Relaxed structures from a DFT study of interstitial Ga at the perfect 60° dislocation in Si (Fd-3m)

They can include metastable forms and reference structures, such as a clean host or a free molecule. Learned potentials proposed many of the starting structures, and made any amorphous part.

The defect in the dipole's cell (GaSi576, charge +3), relaxed in r2SCAN:
577
Lattice="18.2425 -18.9558 -1.0481 21.6862 18.9558 0.6063 0 0 15.3992" pbc="T T T"
Si 23.799 -0.411 -0.171
Si 25.927 0.452 -0.151
Si 17.623 -2.759 -0.065
Si 19.825 -16.2 0.01
Si 22.109 -15.402 0.022
Si 20.046 -6.723 0.049
Si 22.259 -5.929 0.05
Si 15.47 -3.595 0.001
Si 22.097 -3.563 -0.033
Si 24.307 -2.744 -0.007
Si 15.48 -15.433 0.062
Si 15.637 -13.082 0.134
Si 22.275 -13.033 0.072
Si 17.843 -12.252 0.087
Si 24.549 -12.27 0.113
Si 17.89 -9.891 0.105
Si 24.594 -9.876 0.11
Si 20.101 -9.088 0.081
Si 13.499 -6.831 0.142
Si 26.842 -6.653 0.126
Si 15.642 -5.948 0.081
Si 11.299 -3.17 0.139
Si 13.541 -9.149 0.171
Si 26.851 -9.078 0.17
Si 29.097 -5.768 0.191
Si 29.096 -3.316 0.15
Si 11.341 -9.88 0.342
Si 10.893 -0.922 0.328
Si 31.538 -2.64 0.355
Si 32.234 -0.335 0.442
Si 9.13 -6.137 0.478
Si 38.806 -0.427 0.517
Si 34.508 0.396 0.517
Si 6.915 -6.782 0.605
Si 9.147 -3.853 0.594
Si 34.948 2.731 0.727
Si 4.999 -2.742 0.758
Si 30.794 3.843 0.89
Si 33.025 6.771 0.876
Si 5.438 -0.406 0.969
Si 7.711 0.316 1.038
Si 1.152 0.411 0.975
Si 30.81 6.128 1
Si 8.401 2.625 1.134
Si 28.598 9.869 1.138
Si 29.048 0.911 1.181
Si 28.64 3.161 1.332
Si 10.842 3.293 1.343
Si 10.841 5.745 1.298
Si 26.436 6.818 1.33
Si 13.089 9.056 1.32
Si 26.398 9.137 1.305
Si 24.306 13.069 1.348
Si 17.675 5.913 1.436
Si 24.291 5.939 1.399
Si 13.095 6.632 1.363
Si 19.887 6.708 1.434
Si 19.836 9.073 1.403
Si 15.344 9.86 1.375
Si 22.048 9.878 1.376
Si 22.099 12.239 1.397
Si 15.394 12.256 1.373
Si 17.669 13.017 1.414
Si 24.467 15.421 1.424
Si 15.62 2.728 1.498
Si 22.302 2.746 1.547
Si 17.83 3.547 1.519
Si 24.452 3.587 1.481
Si 17.84 15.385 1.467
Si 20.125 16.186 1.476
Si 13.974 -0.45 1.673
Si 20.526 -0.415 1.732
Si 16.115 0.391 1.665
Si 22.702 0.403 1.744
Si 27.183 -0.303 1.765
Si 18.756 -15.401 1.944
Si 18.749 -3.568 1.877
Si 25.539 -3.504 1.947
Si 14.374 -2.8 1.918
Si 20.936 -2.761 1.87
Si 16.52 -16.239 1.968
Si 18.93 -13.039 2.002
Si 21.168 -12.239 1.997
Si 21.22 -9.87 2.006
Si 16.796 -9.098 2.034
Si 23.458 -9.082 2.024
Si 16.736 -6.743 2.008
Si 23.419 -6.702 1.986
Si 18.922 -5.929 1.965
Si 25.654 -5.888 2.026
Si 12.36 -3.904 2.046
Si 27.782 -2.617 2.006
Si 14.577 -12.262 2.064
Si 14.612 -9.925 2.094
Si 27.975 -9.922 2.114
Si 30.231 -6.625 2.141
Si 12.437 -6.185 2.118
Si 32.521 -5.886 2.245
Si 10.238 -9.16 2.302
Si 32.644 -3.501 2.285
Si 34.991 -2.765 2.348
Si 31.179 0.71 2.265
Si 10.231 -6.861 2.366
Si 35.505 -0.435 2.438
Si 8.132 -2.944 2.549
Si 37.772 0.379 2.453
Si 5.868 -5.961 2.551
Si 5.946 -3.636 2.656
Si 33.956 3.616 2.666
Si 10.848 -0.889 2.773
Si 31.753 2.936 2.755
Si 34.057 5.945 2.774
Si 2.195 -0.396 2.902
Si 4.481 0.408 2.937
Si 8.571 -0.661 2.959
Si 4.955 2.745 2.997
Si 29.716 6.83 2.972
Si 29.698 9.132 3.036
Si 7.3 3.468 3.061
Si 7.421 5.859 3.095
Si 27.548 6.056 3.238
Si 9.709 6.599 3.199
Si 11.963 9.899 3.224
Si 25.31 9.935 3.224
Si 12.148 2.629 3.323
Si 14.285 5.877 3.309
Si 16.52 6.691 3.347
Si 23.188 6.73 3.32
Si 16.482 9.072 3.31
Si 23.136 9.085 3.296
Si 18.721 9.857 3.327
Si 18.776 12.226 3.337
Si 25.348 12.261 3.261
Si 21.016 13.028 3.331
Si 25.555 2.795 3.419
Si 14.396 3.495 3.387
Si 27.639 3.733 3.356
Si 21.004 5.916 3.366
Si 21.198 15.389 3.393
Si 23.44 16.221 3.374
Si 12.692 0.312 3.502
Si 18.989 2.748 3.466
Si 21.175 3.557 3.453
Si 17.218 -0.42 3.633
Si 19.384 0.401 3.63
Si 23.917 -0.395 3.685
Si 26.082 0.485 3.685
Si 15.481 -3.599 3.846
Si 22.104 -3.556 3.815
Si 17.632 -2.764 3.791
Si 24.321 -2.743 3.84
Si 19.821 -16.197 3.861
Si 15.465 -15.433 3.898
Si 22.103 -15.395 3.871
Si 22.272 -13.028 3.921
Si 17.841 -12.253 3.934
Si 20.102 -9.086 3.929
Si 20.049 -6.72 3.895
Si 15.641 -5.954 3.937
Si 22.263 -5.924 3.897
Si 11.22 -2.989 3.851
Si 15.631 -13.078 3.972
Si 24.546 -12.266 3.96
Si 17.89 -9.891 3.953
Si 24.593 -9.874 3.957
Si 13.545 -9.181 4.05
Si 26.849 -9.077 4.018
Si 13.512 -6.871 4.047
Si 26.839 -6.653 3.973
Si 29.09 -5.768 4.035
Si 29.082 -3.318 3.985
Si 11.339 -9.903 4.197
Si 31.506 -2.646 4.188
Si 32.071 -0.314 4.2
Si 9.14 -6.091 4.316
Si 34.41 0.406 4.324
Si 6.926 -6.755 4.447
Si 9.139 -3.794 4.419
Si 38.807 -0.431 4.368
Si 5.023 -2.743 4.625
Si 34.924 2.731 4.558
Si 33.016 6.746 4.732
Si 1.134 0.417 4.818
Si 30.803 3.789 4.759
Si 5.54 -0.418 4.859
Si 30.802 6.086 4.86
Si 7.882 0.296 4.976
Si 8.434 2.631 4.995
Si 28.602 9.893 4.982
Si 26.425 6.861 5.129
Si 26.395 9.171 5.129
Si 10.857 3.301 5.202
Si 10.847 5.75 5.152
Si 24.294 5.947 5.241
Si 13.098 6.636 5.213
Si 13.089 9.06 5.168
Si 15.345 9.858 5.227
Si 22.049 9.878 5.228
Si 15.395 12.25 5.225
Si 22.101 12.24 5.249
Si 24.312 13.065 5.209
Si 15.609 2.727 5.345
Si 28.714 2.997 5.303
Si 24.448 3.593 5.327
Si 17.671 5.909 5.287
Si 19.885 6.705 5.287
Si 19.836 9.072 5.254
Si 17.669 13.013 5.264
Si 17.84 15.379 5.315
Si 24.482 15.42 5.287
Si 20.122 16.183 5.325
Si 22.301 2.752 5.39
Si 17.826 3.541 5.369
Si 13.841 -0.497 5.496
Si 16.009 0.379 5.5
Si 20.551 -0.413 5.563
Si 22.719 0.41 5.558
Si 18.755 -3.57 5.73
Si 20.942 -2.761 5.718
Si 27.237 -0.331 5.669
Si 16.504 -16.234 5.811
Si 18.747 -15.403 5.793
Si 21.166 -12.242 5.848
Si 23.415 -6.706 5.836
Si 18.931 -5.929 5.815
Si 12.287 -3.736 5.808
Si 25.536 -3.513 5.798
Si 14.375 -2.805 5.756
Si 18.925 -13.042 5.852
Si 14.594 -12.275 5.919
Si 21.217 -9.872 5.856
Si 16.802 -9.095 5.885
Si 23.456 -9.086 5.874
Si 16.746 -6.74 5.859
Si 12.388 -6.06 5.933
Si 25.65 -5.895 5.877
Si 27.783 -2.646 5.86
Si 14.63 -9.949 5.954
Si 27.975 -9.917 5.962
Si 30.23 -6.617 5.987
Si 10.242 -9.142 6.142
Si 32.519 -5.876 6.09
Si 32.643 -3.487 6.119
Si 10.222 -6.841 6.206
Si 34.988 -2.76 6.189
Si 35.461 -0.423 6.249
Si 31.37 0.654 6.207
Si 37.749 0.383 6.287
Si 29.086 0.887 6.336
Si 5.885 -5.956 6.406
Si 8.192 -2.944 6.424
Si 5.99 -3.627 6.519
Si 33.999 3.624 6.526
Si 31.814 2.934 6.623
Si 34.073 5.949 6.628
Si 2.175 -0.392 6.729
Si 4.441 0.419 6.746
Si 4.954 2.751 6.837
Si 29.71 6.851 6.811
Si 8.772 -0.719 6.916
Si 7.3 3.483 6.901
Si 7.419 5.869 6.939
Si 29.702 9.15 6.877
Si 9.709 6.607 7.048
Si 27.577 3.896 7.122
Si 27.504 6.178 7.056
Si 23.142 9.086 7.147
Si 11.963 9.904 7.073
Si 25.327 9.911 7.085
Si 25.366 12.249 7.118
Si 12.15 2.598 7.182
Si 14.392 3.486 7.24
Si 14.282 5.87 7.16
Si 21.012 5.915 7.217
Si 16.516 6.686 7.198
Si 23.198 6.731 7.17
Si 16.48 9.066 7.16
Si 18.718 9.855 7.177
Si 18.773 12.223 7.187
Si 21.012 13.025 7.181
Si 21.19 15.386 7.24
Si 23.426 16.225 7.216
Si 18.993 2.747 7.315
Si 25.559 2.806 7.254
Si 21.18 3.554 7.304
Si 17.217 -0.416 7.446
Si 12.754 0.286 7.425
Si 23.828 -0.401 7.528
Si 19.396 0.4 7.456
Si 25.964 0.462 7.494
Si 17.624 -2.759 7.634
Si 19.824 -16.2 7.708
Si 22.108 -15.401 7.721
Si 20.048 -6.721 7.748
Si 22.262 -5.926 7.748
Si 15.47 -3.595 7.7
Si 22.101 -3.56 7.666
Si 24.313 -2.739 7.685
Si 15.478 -15.433 7.761
Si 15.636 -13.082 7.833
Si 22.275 -13.032 7.771
Si 17.842 -12.251 7.786
Si 24.549 -12.27 7.812
Si 17.891 -9.89 7.805
Si 24.594 -9.875 7.808
Si 20.102 -9.086 7.78
Si 13.499 -6.832 7.842
Si 26.842 -6.652 7.823
Si 15.642 -5.948 7.78
Si 29.096 -3.314 7.837
Si 11.299 -3.17 7.838
Si 13.541 -9.15 7.87
Si 26.851 -9.077 7.869
Si 29.096 -5.767 7.889
Si 11.341 -9.881 8.041
Si 31.537 -2.648 8.045
Si 10.893 -0.922 8.029
Si 32.228 -0.345 8.121
Si 9.13 -6.137 8.178
Si 38.802 -0.426 8.209
Si 34.501 0.397 8.217
Si 6.916 -6.782 8.305
Si 9.147 -3.853 8.294
Si 34.944 2.732 8.424
Si 4.999 -2.742 8.458
Si 30.799 3.842 8.581
Si 33.026 6.77 8.574
Si 5.439 -0.406 8.668
Si 7.711 0.317 8.737
Si 1.149 0.412 8.671
Si 30.811 6.128 8.698
Si 29.042 0.931 8.768
Si 8.401 2.625 8.834
Si 28.598 9.869 8.837
Si 28.642 3.171 9.031
Si 10.842 3.294 9.042
Si 10.841 5.746 8.997
Si 26.438 6.818 9.033
Si 13.088 9.059 9.016
Si 26.399 9.137 9.008
Si 24.306 13.069 9.048
Si 17.675 5.913 9.135
Si 24.293 5.94 9.097
Si 13.094 6.634 9.061
Si 19.887 6.708 9.133
Si 19.837 9.073 9.102
Si 15.344 9.859 9.075
Si 22.048 9.877 9.076
Si 22.099 12.238 9.096
Si 15.394 12.253 9.071
Si 17.668 13.017 9.113
Si 24.467 15.421 9.123
Si 15.62 2.728 9.197
Si 22.305 2.748 9.246
Si 17.83 3.547 9.218
Si 24.455 3.587 9.173
Si 17.839 15.386 9.161
Si 20.124 16.187 9.174
Si 13.974 -0.451 9.372
Si 20.533 -0.414 9.428
Si 16.115 0.391 9.363
Si 22.711 0.406 9.437
Si 27.191 -0.293 9.461
Si 18.758 -15.4 9.642
Si 18.749 -3.567 9.576
Si 25.528 -3.503 9.647
Si 14.373 -2.801 9.618
Si 20.937 -2.761 9.567
Si 16.522 -16.237 9.665
Si 18.931 -13.038 9.701
Si 21.169 -12.238 9.696
Si 21.221 -9.869 9.705
Si 16.796 -9.098 9.734
Si 23.459 -9.081 9.723
Si 16.736 -6.743 9.708
Si 23.419 -6.701 9.686
Si 18.923 -5.928 9.664
Si 25.656 -5.889 9.725
Si 12.36 -3.905 9.745
Si 27.781 -2.632 9.698
Si 14.576 -12.263 9.764
Si 14.612 -9.925 9.793
Si 27.974 -9.923 9.812
Si 30.232 -6.627 9.837
Si 12.436 -6.186 9.817
Si 32.521 -5.889 9.944
Si 31.199 0.728 9.944
Si 10.237 -9.162 10.002
Si 32.651 -3.502 9.972
Si 34.997 -2.765 10.046
Si 10.23 -6.862 10.066
Si 35.513 -0.435 10.13
Si 8.131 -2.944 10.249
Si 37.779 0.38 10.15
Si 5.868 -5.961 10.251
Si 5.946 -3.636 10.356
Si 33.957 3.614 10.367
Si 10.848 -0.89 10.473
Si 31.746 2.954 10.465
Si 34.055 5.945 10.474
Si 2.195 -0.396 10.598
Si 4.48 0.408 10.636
Si 8.571 -0.661 10.659
Si 4.955 2.745 10.695
Si 29.716 6.827 10.671
Si 29.697 9.13 10.735
Si 7.3 3.468 10.76
Si 7.42 5.859 10.794
Si 27.55 6.046 10.94
Si 9.709 6.599 10.899
Si 11.964 9.897 10.923
Si 25.309 9.935 10.925
Si 12.148 2.629 11.022
Si 14.285 5.878 11.007
Si 16.52 6.69 11.047
Si 23.188 6.728 11.02
Si 16.482 9.071 11.01
Si 23.136 9.083 10.996
Si 18.721 9.857 11.026
Si 18.777 12.226 11.036
Si 25.348 12.261 10.961
Si 21.016 13.028 11.03
Si 25.548 2.801 11.118
Si 14.395 3.496 11.086
Si 27.641 3.719 11.061
Si 21.004 5.916 11.066
Si 21.197 15.389 11.091
Si 23.44 16.222 11.073
Si 12.692 0.312 11.201
Si 18.989 2.748 11.165
Si 21.174 3.557 11.151
Si 17.218 -0.421 11.33
Si 19.384 0.4 11.325
Si 23.902 -0.4 11.388
Si 26.063 0.491 11.394
Si 15.481 -3.6 11.545
Si 22.099 -3.558 11.514
Si 17.632 -2.764 11.49
Si 24.315 -2.743 11.542
Ga 29.221 -0.44 11.468
Si 19.822 -16.197 11.56
Si 15.476 -15.426 11.598
Si 22.104 -15.395 11.57
Si 22.272 -13.028 11.62
Si 17.844 -12.25 11.634
Si 20.103 -9.086 11.628
Si 20.049 -6.72 11.594
Si 15.641 -5.955 11.636
Si 22.263 -5.925 11.597
Si 11.22 -2.99 11.551
Si 15.635 -13.073 11.672
Si 24.545 -12.267 11.659
Si 17.891 -9.889 11.653
Si 24.591 -9.876 11.657
Si 13.544 -9.182 11.75
Si 26.848 -9.082 11.718
Si 13.511 -6.872 11.746
Si 26.834 -6.66 11.674
Si 29.093 -5.798 11.743
Si 29.076 -3.337 11.693
Si 11.337 -9.905 11.897
Si 31.532 -2.648 11.886
Si 32.139 -0.3 11.906
Si 9.139 -6.092 12.015
Si 34.468 0.42 12.035
Si 6.925 -6.756 12.147
Si 9.139 -3.795 12.118
Si 38.811 -0.432 12.065
Si 5.023 -2.743 12.324
Si 34.936 2.746 12.262
Si 33.015 6.743 12.433
Si 1.137 0.417 12.516
Si 30.792 3.789 12.471
Si 5.539 -0.418 12.559
Si 30.799 6.087 12.562
Si 7.881 0.296 12.675
Si 8.434 2.631 12.694
Si 28.601 9.892 12.681
Si 26.425 6.855 12.829
Si 26.395 9.167 12.828
Si 10.857 3.301 12.901
Si 10.847 5.75 12.852
Si 24.293 5.944 12.942
Si 13.098 6.636 12.913
Si 13.09 9.059 12.868
Si 15.346 9.857 12.927
Si 22.048 9.878 12.927
Si 15.397 12.25 12.924
Si 22.101 12.239 12.949
Si 24.311 13.066 12.909
Si 15.608 2.727 13.044
Si 28.712 2.974 13.014
Si 24.443 3.588 13.033
Si 17.671 5.909 12.986
Si 19.885 6.705 12.987
Si 19.836 9.072 12.954
Si 17.67 13.012 12.963
Si 17.843 15.378 13.014
Si 24.481 15.421 12.986
Si 20.124 16.183 13.023
Si 22.295 2.752 13.09
Si 17.825 3.54 13.068
Si 13.841 -0.497 13.195
Si 16.01 0.379 13.198
Si 20.542 -0.415 13.261
Si 22.706 0.409 13.259
Si 18.753 -3.571 13.43
Si 20.939 -2.762 13.419
Si 27.207 -0.323 13.423
Si 16.509 -16.233 13.512
Si 18.751 -15.403 13.493
Si 21.167 -12.242 13.548
Si 23.414 -6.707 13.537
Si 18.93 -5.93 13.515
Si 12.287 -3.737 13.508
Si 25.524 -3.517 13.501
Si 14.375 -2.805 13.455
Si 18.927 -13.041 13.552
Si 14.593 -12.276 13.62
Si 21.217 -9.872 13.556
Si 16.802 -9.096 13.584
Si 23.456 -9.087 13.574
Si 16.745 -6.741 13.558
Si 12.388 -6.061 13.633
Si 25.65 -5.898 13.579
Si 27.773 -2.652 13.578
Si 14.629 -9.949 13.654
Si 27.975 -9.918 13.663
Si 30.235 -6.626 13.695
Si 10.24 -9.144 13.842
Si 32.521 -5.874 13.788
Si 32.65 -3.481 13.835
Si 10.222 -6.842 13.905
Si 34.998 -2.76 13.891
Si 31.38 0.652 13.918
Si 35.485 -0.427 13.964
Si 37.766 0.383 13.989
Si 5.885 -5.956 14.106
Si 8.192 -2.944 14.123
Si 29.083 0.883 14.126
Si 5.99 -3.627 14.219
Si 33.999 3.622 14.231
Si 31.81 2.939 14.331
Si 34.072 5.949 14.33
Si 2.175 -0.392 14.43
Si 4.441 0.419 14.446
Si 4.953 2.751 14.537
Si 29.706 6.849 14.513
Si 8.771 -0.719 14.616
Si 7.3 3.483 14.601
Si 7.419 5.869 14.639
Si 29.7 9.149 14.576
Si 9.709 6.605 14.748
Si 27.569 3.882 14.827
Si 27.502 6.167 14.754
Si 23.141 9.085 14.846
Si 11.966 9.898 14.776
Si 25.326 9.911 14.783
Si 25.365 12.249 14.816
Si 12.151 2.598 14.881
Si 14.392 3.486 14.94
Si 14.282 5.87 14.86
Si 21.011 5.915 14.916
Si 16.516 6.686 14.898
Si 23.196 6.731 14.871
Si 16.48 9.066 14.86
Si 18.718 9.855 14.877
Si 18.774 12.223 14.887
Si 21.012 13.025 14.88
Si 21.19 15.386 14.941
Si 23.426 16.225 14.916
Si 18.991 2.747 15.015
Si 25.549 2.797 14.962
Si 21.177 3.554 15.005
Si 17.215 -0.417 15.146
Si 12.754 0.286 15.124
Si 19.393 0.399 15.157
